Relaxed structures from a DFT study of a Si vacancy near the interface of Al2O3 on Si(001)

They can include metastable forms and reference structures, such as a clean host or a free molecule. Learned potentials proposed many of the starting structures, and made any amorphous part.

A periodic cell (Al54H4O93Si103, net moment 2 μB), relaxed in r2SCAN:
254
Lattice="10.8885 0 0 0 10.8885 0 0.0498 0.3116 31.9149" pbc="T T T"
O 3.894 7.055 0.029
O 9.72 1.784 0.068
O 1.107 4.155 0.34
Si 5.023 5.941 0.482
Si 5.983 10.374 0.467
Si 8.29 2.6 0.635
Si 7.756 8.753 0.574
Si 10.65 0.5 0.724
Si 2.957 8.223 0.71
Si 2.402 3.214 0.802
Si 10.849 5.307 0.753
Si 6.768 6.977 1.709
Si 6.819 1.264 1.831
Si 1.322 6.947 1.856
Si 9.481 9.693 1.869
Si 1.389 1.529 2.046
Si 4.077 4.343 1.953
Si 4.303 9.613 1.976
Si 9.164 4.209 2.254
Si 5.542 2.837 3.095
Si 2.879 0.136 3.248
Si 0.035 8.341 3.198
Si 8.211 0.122 3.347
Si 2.714 5.653 3.32
Si 5.601 8.23 3.344
Si 10.828 2.871 3.384
Si 7.199 4.152 4.227
Si 4.212 1.539 4.578
Si 4.19 6.908 4.643
Si 9.657 6.997 4.645
Si 1.489 9.635 4.562
Si 9.62 1.414 4.72
Si 1.405 4.227 4.652
Si 6.914 9.612 4.7
Si 5.731 5.517 5.758
Si 2.832 2.866 5.948
Si 8.26 2.858 5.932
Si 0.159 0.076 5.981
Si 5.534 0.147 5.97
Si 0.085 5.606 5.997
Si 2.834 8.289 5.971
Si 8.294 8.286 6.029
Si 4.293 4.221 7.208
Si 1.48 1.49 7.325
Si 6.905 1.509 7.324
Si 9.605 4.221 7.321
Si 1.484 6.946 7.347
Si 6.91 6.889 7.3
Si 4.166 9.669 7.329
Si 9.678 9.652 7.355
Si 2.911 5.568 8.62
Si 2.811 0.124 8.702
Si 8.301 0.148 8.673
Si 0.092 2.85 8.668
Si 5.542 2.872 8.666
Si 8.264 5.568 8.698
Si 0.123 8.298 8.712
Si 5.543 8.28 8.654
Si 4.183 1.5 10.015
Si 1.499 4.217 9.978
Si 9.627 6.956 10.04
Si 6.929 9.65 10.006
Si 9.631 1.501 10.079
Si 6.902 4.212 10.054
Si 4.203 6.927 10.051
Si 1.451 9.662 10.089
Si 5.582 0.159 11.34
Si 0.125 5.591 11.337
Si 2.803 2.834 11.367
Si 8.232 2.846 11.431
Si 5.592 5.596 11.431
Si 2.819 8.275 11.408
Si 8.268 8.306 11.418
Si 0.08 0.127 11.466
Si 4.209 4.168 12.683
Si 9.606 4.28 12.687
Si 4.238 9.676 12.659
Si 1.454 1.511 12.795
Si 6.881 1.468 12.824
Si 1.433 6.918 12.769
Si 6.955 6.956 12.841
Si 9.566 9.67 12.841
Si 2.867 5.505 14.006
Si 2.902 10.981 14.047
Si 10.887 2.926 14.052
Si 5.574 8.408 14.095
Si 5.494 2.848 14.154
Si 8.331 5.563 14.209
Si 0.032 8.261 14.152
Si 8.192 11.022 14.273
Si 4.19 6.963 15.26
Si 1.477 4.184 15.363
Si 1.476 9.663 15.351
Si 9.534 1.649 15.522
Si 6.877 4.187 15.516
Si 4.131 1.47 15.553
Si 9.633 6.941 15.679
Si 6.798 9.676 15.716
Si 0.499 0.592 16.403
Si 2.187 2.279 16.571
Si 5.731 5.888 16.636
Si 2.702 8.129 16.609
Si 0.544 5.799 16.753
Si 7.98 2.722 17.044
Si 8.001 8.095 17.029
Si 5.609 0.427 17.091
O 1.606 7.005 17.156
O 6.884 6.895 17.291
O 6.981 1.381 17.51
H 0.188 0.301 17.833
H 4.948 5.322 17.752
O 3.605 8.724 17.797
O 2.197 2.354 18.236
O 0.434 5.04 18.204
O 8.534 8.748 18.404
O 8.295 3.349 18.477
O 5.195 0.383 18.728
Al 1.062 3.627 19.246
Al 1.61 0.849 19.282
O 1.502 10.024 19.291
Al 7.022 0.893 19.409
Al 3.732 8.27 19.455
O 8.783 0.615 19.605
O 2.499 4.673 19.596
O 5.436 7.621 19.596
O 0.343 2.052 19.685
O 5.41 4.702 19.834
Al 1.16 6.049 19.755
O 7.916 5.618 19.864
Al 8.646 9.642 19.936
Al 6.253 6.159 20.038
O 2.25 7.474 20.006
Al 7.632 3.781 20.146
O 10.689 7.207 20.101
O 6.581 2.301 20.319
O 6.906 10.169 20.313
Al 4.436 0.211 20.415
Al 0.856 8.78 20.365
O 2.888 1.051 20.509
Al 9.828 1.607 20.632
Al 3.897 4.43 20.583
O 0.277 4.677 20.579
Al 9.114 6.642 20.707
O 4.285 9.403 20.701
O 10.168 9.631 20.813
Al 6.026 8.716 20.972
O 8.072 8.115 21.093
O 9.065 3.139 21.167
O 4.127 3.035 21.631
O 6.098 6.623 21.79
O 5.225 0.736 21.924
O 3.398 5.496 22.016
O 10.6 0.935 22.054
Al 2.806 1.906 22.062
Al 5.844 2.507 22.069
O 6.923 4.062 22.062
Al 10.424 4.446 22.145
O 1.369 9.205 22.124
O 9.074 5.699 22.238
O 1.525 3.121 22.392
Al 10.635 10.036 22.527
O 6.212 9.142 22.743
Al 4.643 6.474 22.757
O 7.353 1.679 22.924
Al 8.193 8.452 22.899
Al 6.66 10.937 22.92
Al 8.317 3.126 22.982
Al 2.159 4.655 22.99
O 0.705 5.614 23.064
Al 7.212 5.582 23.107
O 9.982 8.306 23.188
O 2.159 0.894 23.333
O 3.967 7.969 23.267
O 8.344 10.226 23.265
O 10.062 3.182 23.449
Al 2.409 8.764 23.429
Al 0.421 1.822 23.509
O 5.264 2.743 23.972
O 5.474 5.576 23.994
Al 10.885 6.994 23.963
O 7.645 7.154 23.969
O 7.943 4.356 24.32
Al 4.962 9.186 24.279
O 10.749 10.812 24.257
O 2.957 4.172 24.47
O 5.717 10.833 24.504
O 1.441 7.845 24.599
Al 4.732 4.217 24.72
O 3.18 9.764 24.731
Al 9.127 10.495 24.853
Al 2.118 0.44 25.089
Al 5.056 1.429 25.091
O 1.017 2.062 25.296
O 10.242 6.163 25.38
Al 8.854 5.071 25.608
O 5.689 8.291 25.642
O 3.424 1.574 25.684
Al 7.382 7.689 25.657
O 8.536 9.059 25.715
Al 2.3 3.143 25.863
O 8.539 0.63 26.191
Al 1.963 8.454 26.225
O 4.479 4.353 26.496
O 7.713 6.114 26.46
O 1.415 10.239 26.463
O 5.849 2.02 26.57
O 1.805 4.891 26.665
O 9.843 4.244 26.844
O 3.434 7.444 26.751
Al 0.231 5.774 26.967
Al 3.387 5.716 27.069
Al 7.333 1.383 27.187
O 0.757 7.547 27.221
Al 5.157 8.119 27.408
Al 8.201 9.762 27.376
O 2.731 2.876 27.717
Al 4.705 2.863 27.692
O 7.214 8.3 27.683
Al 0.378 10.894 27.764
Al 9.624 3 28.026
O 9.908 9.75 27.978
O 7.919 2.653 28.209
O 5.614 6.545 28.242
Al 7.582 6.603 28.188
O 7.018 10.893 28.212
O 10.586 1.554 28.349
O 4.638 9.436 28.357
Al 10.602 8.162 28.529
O 9.384 6.93 28.609
O 0.453 5.287 28.749
O 4.397 1.359 28.793
Al 1.856 4.234 28.762
O 3.288 5.29 28.839
Al 2.667 1.572 28.971
O 5.571 3.773 28.97
O 1.755 10.97 28.972
Al 5.415 10.755 29.107
O 7.911 5.234 29.301
Al 4.968 5.401 29.401
Al 7.249 3.646 29.575
O 9.844 3.54 29.71
Al 9.749 5.434 29.696
O 1.602 2.768 29.855
O 0.499 8.621 29.945
Al 10.828 2.147 30.214
Al 1.329 9.994 30.423
O 5.672 10.895 30.823
O 5.493 5.566 31.008
O 0.339 0.512 31.06
H 8.251 8.734 31.101
O 7.507 3.217 31.213
O 10.08 5.939 31.33
H 3.172 2.988 31.533
O 2.528 9.657 31.569

A periodic cell (Al54H4O93Si103, charge -2, net moment 2 μB), relaxed in r2SCAN:
254
Lattice="10.8885 0 0 0 10.8885 0 0.0498 0.3116 31.9149" pbc="T T T"
O 3.998 7.08 0.054
Si 8.439 2.604 0.537
Si 0.227 5.311 0.521
Si 5.134 5.978 0.531
Si 6.037 10.471 0.509
Si 2.641 3.253 0.618
Si 7.748 8.796 0.617
Si 10.72 0.415 0.671
Si 3.057 8.262 0.707
Si 6.902 1.405 1.847
Si 9.515 4.272 1.845
Si 6.896 6.948 1.783
Si 1.381 6.97 1.812
Si 1.443 1.621 1.894
Si 9.515 9.676 1.892
Si 4.145 4.395 1.981
Si 4.355 9.67 1.997
Si 2.872 0.195 3.19
Si 10.878 2.935 3.244
Si 5.654 2.988 3.19
Si 10.814 8.195 3.22
Si 8.231 0.158 3.333
Si 2.723 5.68 3.31
Si 5.626 8.232 3.337
Si 4.221 1.605 4.541
Si 7.136 4.505 4.465
Si 9.323 6.727 4.509
Si 1.393 9.662 4.477
Si 9.595 1.55 4.643
Si 1.375 4.268 4.622
Si 4.153 6.973 4.657
Si 6.915 9.645 4.691
Si 0.09 0.142 5.914
Si 5.514 0.188 5.945
Si 2.798 2.898 5.923
Si 8.211 2.96 5.924
Si 5.564 5.573 5.912
Si 10.881 5.637 5.936
Si 2.763 8.367 5.928
Si 8.279 8.262 5.984
Si 1.438 1.513 7.289
Si 6.886 1.556 7.301
Si 9.592 4.247 7.331
Si 4.168 4.256 7.278
Si 1.408 6.98 7.286
Si 6.855 6.957 7.33
Si 4.13 9.71 7.301
Si 9.621 9.682 7.298
Si 8.256 0.167 8.648
Si 2.798 5.613 8.635
Si 2.775 0.159 8.677
Si 0.063 2.867 8.666
Si 5.501 2.901 8.658
Si 8.227 5.604 8.688
Si 0.076 8.342 8.671
Si 5.493 8.334 8.669
Si 4.145 1.528 10.007
Si 1.433 4.248 10
Si 6.867 4.242 10.042
Si 4.146 6.956 10.041
Si 9.589 6.997 10.023
Si 6.888 9.692 10.012
Si 9.59 1.514 10.062
Si 1.414 9.688 10.063
Si 5.541 0.193 11.346
Si 0.063 5.624 11.345
Si 2.77 2.865 11.364
Si 8.193 2.867 11.419
Si 5.55 5.622 11.418
Si 2.775 8.306 11.401
Si 8.229 8.333 11.413
Si 0.045 0.146 11.452
Si 4.184 4.187 12.684
Si 9.556 4.301 12.69
Si 4.2 9.7 12.658
Si 1.42 1.53 12.786
Si 6.846 1.495 12.825
Si 1.396 6.942 12.765
Si 6.92 6.975 12.834
Si 9.536 9.689 12.836
Si 10.852 2.946 14.042
Si 2.836 5.526 13.995
Si 2.87 11.004 14.05
Si 5.541 8.427 14.089
Si 5.467 2.87 14.168
Si 8.285 5.575 14.215
Si 10.891 8.282 14.155
Si 8.16 0.152 14.266
Si 1.452 4.196 15.349
Si 4.166 6.974 15.254
Si 1.455 9.678 15.358
Si 9.507 1.66 15.517
Si 6.849 4.195 15.547
Si 4.106 1.483 15.566
Si 9.606 6.949 15.672
Si 6.771 9.688 15.714
Si 0.474 0.608 16.402
Si 2.158 2.295 16.574
Si 5.699 5.904 16.646
Si 2.688 8.139 16.611
Si 0.527 5.811 16.738
Si 7.979 8.101 17.02
Si 5.589 0.433 17.107
Si 7.969 2.716 17.061
O 1.582 7.02 17.148
O 6.856 6.91 17.293
O 6.964 1.381 17.529
H 0.162 0.326 17.835
H 4.908 5.361 17.769
O 3.599 8.708 17.808
O 2.158 2.365 18.241
O 0.438 5.041 18.183
O 8.525 8.746 18.39
O 8.324 3.318 18.498
O 5.182 0.377 18.751
Al 1.591 0.847 19.277
Al 1 3.625 19.261
O 1.483 10.021 19.288
Al 7.009 0.863 19.43
Al 3.729 8.241 19.463
O 8.769 0.579 19.615
O 5.426 7.581 19.628
O 0.32 2.033 19.706
O 2.437 4.65 19.66
O 5.351 4.693 19.843
Al 1.131 6.043 19.754
O 7.91 5.566 19.888
Al 8.638 9.591 19.943
O 2.238 7.46 20.003
Al 6.245 6.112 20.074
O 10.678 7.212 20.095
Al 7.678 3.734 20.18
O 6.585 2.286 20.33
O 6.904 10.123 20.316
Al 4.406 0.206 20.441
Al 0.848 8.773 20.366
O 2.858 1.047 20.521
O 0.145 4.707 20.527
Al 3.861 4.406 20.618
Al 9.818 1.548 20.656
Al 9.145 6.553 20.737
O 4.271 9.39 20.699
O 10.16 9.612 20.815
Al 6.011 8.69 20.979
O 8.091 8.055 21.096
O 9.085 3.082 21.204
O 4.107 3.001 21.662
O 6.12 6.579 21.815
O 5.249 0.706 21.923
Al 2.7 1.95 22.048
O 3.413 5.486 22.038
O 10.578 0.886 22.077
Al 5.842 2.485 22.099
O 6.939 4.027 22.075
O 1.359 9.185 22.128
Al 10.51 4.352 22.17
O 1.471 3.225 22.264
O 9.1 5.627 22.276
Al 10.602 9.986 22.538
O 6.205 9.108 22.739
Al 4.672 6.432 22.786
O 7.383 1.637 22.919
Al 8.197 8.391 22.901
Al 6.677 10.903 22.906
Al 8.335 3.095 23.006
Al 2.189 4.648 23.023
Al 7.229 5.536 23.136
O 0.731 5.6 23.066
O 9.988 8.26 23.196
O 8.353 10.171 23.231
O 2.065 0.947 23.328
O 3.979 7.922 23.264
Al 2.424 8.722 23.411
O 10.078 3.109 23.501
Al 0.326 1.677 23.628
O 5.343 2.733 23.992
O 5.491 5.527 24.015
Al 10.893 6.953 23.981
O 7.634 7.12 23.992
O 7.958 4.314 24.35
Al 4.97 9.169 24.268
O 10.686 10.789 24.273
O 2.993 4.027 24.431
O 5.781 10.8 24.51
O 1.464 7.818 24.598
O 3.225 9.796 24.604
Al 4.743 4.181 24.768
Al 9.064 10.47 24.852
Al 2.186 0.402 25.079
Al 5.115 1.402 25.09
O 1.012 1.967 25.377
O 10.233 6.119 25.375
O 3.471 1.511 25.593
Al 8.848 5.055 25.642
Al 7.339 7.663 25.686
O 5.634 8.249 25.653
O 8.489 9.04 25.703
Al 2.288 3.104 25.903
O 8.511 0.622 26.174
Al 1.934 8.348 26.262
O 1.458 10.148 26.426
O 4.49 4.386 26.533
O 1.798 4.887 26.473
O 7.687 6.082 26.482
O 5.859 2.016 26.587
O 3.394 7.363 26.849
O 9.861 4.24 26.882
Al 0.283 5.667 26.954
Al 7.34 1.375 27.211
Al 3.266 5.598 27.177
O 0.705 7.466 27.183
Al 5.108 8.075 27.441
Al 8.191 9.739 27.38
O 2.836 2.792 27.621
Al 4.693 2.855 27.705
O 7.196 8.277 27.658
Al 0.426 10.849 27.732
O 9.921 9.721 27.927
Al 9.684 2.974 28.047
O 7.966 2.647 28.204
Al 7.556 6.591 28.212
O 7.034 10.877 28.229
O 5.62 6.545 28.327
O 10.584 1.487 28.357
O 4.656 9.425 28.381
Al 10.599 8.129 28.494
O 9.34 6.951 28.62
O 4.438 1.356 28.844
O 0.514 5.331 28.778
Al 2.694 1.62 28.916
O 1.817 10.987 28.9
O 5.581 3.777 28.973
O 3.245 5.24 28.997
Al 5.423 10.75 29.147
O 7.937 5.203 29.299
Al 4.972 5.384 29.468
Al 7.25 3.623 29.554
Al 9.75 5.447 29.641
O 9.956 3.535 29.71
Al 1.752 4.526 29.733
O 0.647 8.606 29.802
O 1.633 2.704 29.907
Al 10.846 2.027 30.187
Al 1.468 9.961 30.339
O 5.719 10.909 30.852
O 0.434 0.394 31.023
O 7.567 3.14 31.15
O 5.546 5.543 31.059
O 10.323 6.074 31.147
H 8.227 8.796 31.13
H 3.535 2.938 31.475
O 2.662 9.627 31.484
O 1.674 4.693 31.606
O 9.78 1.909 31.823

A periodic cell (Al54H4O93Si103, charge -4), relaxed in r2SCAN:
254
Lattice="10.8885 0 0 0 10.8885 0 0.0498 0.3116 31.9149" pbc="T T T"
O 4.037 7.084 0.058
Si 6.039 10.472 0.514
Si 8.434 2.6 0.566
Si 2.649 3.275 0.639
Si 0.173 5.315 0.582
Si 5.207 6.016 0.565
Si 7.718 8.78 0.629
Si 10.725 0.422 0.693
Si 3.076 8.25 0.713
Si 7.011 6.9 1.847
Si 1.384 6.978 1.826
Si 6.888 1.397 1.857
Si 1.458 1.623 1.908
Si 9.467 4.252 1.92
Si 9.514 9.672 1.881
Si 4.178 4.406 1.983
Si 4.357 9.679 2.003
Si 2.881 0.199 3.2
Si 5.653 2.971 3.212
Si 10.832 8.224 3.237
Si 8.237 0.154 3.332
Si 10.889 2.921 3.258
Si 2.737 5.678 3.31
Si 5.648 8.225 3.305
Si 7.22 4.487 4.349
Si 9.3 6.744 4.413
Si 4.22 1.602 4.54
Si 1.413 9.668 4.473
Si 1.376 4.278 4.627
Si 4.186 6.967 4.648
Si 9.599 1.539 4.656
Si 6.918 9.636 4.688
Si 0.104 0.135 5.919
Si 5.521 0.185 5.944
Si 2.807 2.905 5.926
Si 8.188 2.952 5.907
Si 5.624 5.537 5.853
Si 10.855 5.67 5.896
Si 2.778 8.355 5.92
Si 8.315 8.26 5.959
Si 1.45 1.514 7.291
Si 6.901 1.543 7.307
Si 9.593 4.248 7.299
Si 4.201 4.267 7.257
Si 6.878 6.945 7.295
Si 1.412 6.965 7.272
Si 4.143 9.7 7.299
Si 9.627 9.68 7.299
Si 2.817 5.607 8.622
Si 2.789 0.155 8.677
Si 8.267 0.16 8.66
Si 0.067 2.875 8.656
Si 5.512 2.898 8.652
Si 8.241 5.601 8.674
Si 0.09 8.337 8.666
Si 5.515 8.317 8.654
Si 4.156 1.528 10.009
Si 1.444 4.248 9.995
Si 6.879 4.242 10.038
Si 4.16 6.95 10.034
Si 9.598 6.994 10.021
Si 6.9 9.678 10.013
Si 9.599 1.52 10.064
Si 1.423 9.686 10.063
Si 5.555 0.189 11.343
Si 0.075 5.625 11.344
Si 2.775 2.863 11.364
Si 8.201 2.871 11.42
Si 5.563 5.622 11.417
Si 2.788 8.301 11.396
Si 8.241 8.325 11.417
Si 0.058 0.153 11.452
Si 4.194 4.185 12.682
Si 9.566 4.303 12.692
Si 4.216 9.692 12.654
Si 1.434 1.531 12.798
Si 6.858 1.494 12.828
Si 1.409 6.94 12.768
Si 6.937 6.966 12.84
Si 9.55 9.69 12.837
Si 10.866 2.947 14.034
Si 2.846 5.523 13.988
Si 2.885 10.998 14.036
Si 10.906 8.28 14.149
Si 5.556 8.42 14.081
Si 5.478 2.861 14.162
Si 8.3 5.575 14.216
Si 8.173 0.16 14.268
Si 4.178 6.971 15.25
Si 1.462 4.195 15.348
Si 1.476 9.671 15.35
Si 9.517 1.673 15.52
Si 6.86 4.193 15.537
Si 4.113 1.476 15.556
Si 9.617 6.952 15.676
Si 6.78 9.691 15.706
Si 0.496 0.61 16.377
Si 2.165 2.289 16.54
Si 5.716 5.907 16.631
Si 2.697 8.131 16.598
Si 0.539 5.816 16.728
Si 7.972 2.722 17.044
Si 7.982 8.103 17.013
Si 5.6 0.432 17.074
O 1.599 7.015 17.173
O 6.859 6.914 17.316
O 6.971 1.383 17.532
H 0.185 0.317 17.816
H 4.927 5.362 17.756
O 3.592 8.713 17.808
O 2.165 2.37 18.221
O 0.435 5.052 18.19
O 8.516 8.744 18.401
O 8.306 3.319 18.496
O 5.197 0.376 18.739
Al 1.589 0.841 19.232
Al 1.03 3.616 19.221
O 1.479 10.013 19.308
Al 7.005 0.874 19.404
Al 3.71 8.253 19.459
O 8.767 0.585 19.613
O 2.463 4.65 19.634
O 5.407 7.585 19.641
O 0.328 2.036 19.691
Al 1.133 6.034 19.738
O 5.375 4.68 19.854
O 7.905 5.576 19.886
Al 8.631 9.607 19.938
O 2.232 7.455 20.017
Al 6.241 6.122 20.061
O 10.673 7.196 20.105
Al 7.653 3.74 20.159
O 6.578 2.28 20.334
O 6.901 10.141 20.331
Al 4.415 0.214 20.409
Al 0.839 8.763 20.37
O 2.864 1.05 20.487
O 0.205 4.676 20.545
Al 9.821 1.569 20.634
Al 3.87 4.4 20.606
Al 9.121 6.583 20.729
O 4.264 9.402 20.692
O 10.148 9.6 20.822
Al 5.998 8.706 20.974
O 8.07 8.066 21.103
O 9.071 3.098 21.189
O 4.103 2.999 21.656
O 6.111 6.565 21.815
O 5.225 0.71 21.923
Al 2.731 1.903 22.04
O 3.399 5.467 22.036
O 10.575 0.897 22.058
Al 5.836 2.484 22.095
O 6.93 4.027 22.081
O 1.348 9.174 22.133
Al 10.467 4.376 22.155
O 1.474 3.145 22.341
O 9.089 5.647 22.263
Al 10.603 9.998 22.536
O 6.189 9.109 22.74
Al 4.656 6.425 22.777
O 7.368 1.637 22.919
Al 8.192 8.398 22.907
Al 6.661 10.902 22.9
Al 8.319 3.095 23.001
Al 2.176 4.618 23.022
Al 7.212 5.542 23.135
O 0.721 5.58 23.07
O 9.98 8.258 23.201
O 8.341 10.177 23.233
O 2.088 0.884 23.305
O 3.966 7.92 23.254
Al 2.411 8.716 23.416
O 10.059 3.126 23.478
Al 0.371 1.734 23.561
O 5.332 2.738 23.996
O 5.48 5.535 24.015
Al 10.885 6.944 23.98
O 7.625 7.125 23.994
O 7.95 4.322 24.349
Al 4.956 9.164 24.272
O 10.694 10.795 24.258
O 2.995 4.045 24.442
O 5.759 10.8 24.505
O 1.454 7.805 24.598
O 3.206 9.763 24.641
Al 4.742 4.19 24.779
Al 9.071 10.49 24.847
Al 2.156 0.396 25.071
Al 5.1 1.404 25.093
O 1.018 1.993 25.323
O 10.226 6.114 25.377
O 3.454 1.498 25.582
Al 8.843 5.051 25.649
Al 7.335 7.668 25.69
O 5.625 8.243 25.652
O 8.474 9.059 25.695
Al 2.287 3.109 25.899
O 8.503 0.649 26.155
Al 1.93 8.357 26.259
O 1.434 10.156 26.435
O 4.494 4.4 26.541
O 1.793 4.89 26.484
O 7.683 6.084 26.484
O 5.85 2.026 26.585
O 9.858 4.236 26.888
O 3.385 7.365 26.857
Al 0.279 5.668 26.967
Al 7.335 1.387 27.207
Al 3.26 5.599 27.198
O 0.693 7.472 27.174
Al 5.098 8.077 27.445
Al 8.177 9.744 27.377
O 2.843 2.793 27.607
O 7.19 8.277 27.648
Al 4.696 2.87 27.717
Al 0.422 10.839 27.771
O 9.9 9.724 27.919
Al 9.677 2.975 28.064
O 7.955 2.654 28.212
Al 7.548 6.592 28.219
O 7.026 10.883 28.214
O 5.612 6.552 28.336
O 10.575 1.485 28.368
O 4.656 9.441 28.365
Al 10.587 8.135 28.486
O 9.331 6.958 28.627
O 4.438 1.371 28.843
O 0.511 5.352 28.793
Al 2.693 1.641 28.923
O 1.83 11.003 28.908
O 5.575 3.795 28.985
O 3.241 5.248 29.014
Al 5.417 10.76 29.155
O 7.938 5.203 29.293
Al 4.968 5.402 29.503
Al 7.242 3.631 29.575
O 9.958 3.545 29.714
Al 9.744 5.454 29.664
Al 1.74 4.551 29.776
O 0.651 8.651 29.761
O 1.625 2.725 29.893
Al 10.845 2.041 30.217
Al 1.48 9.979 30.356
O 5.718 10.922 30.848
O 0.453 0.41 31.034
O 5.587 5.569 31.072
H 8.206 8.818 31.129
O 7.581 3.144 31.158
O 10.306 6.071 31.172
H 3.518 2.956 31.474
O 2.684 9.598 31.465
O 1.661 4.697 31.625
O 9.788 1.917 31.826
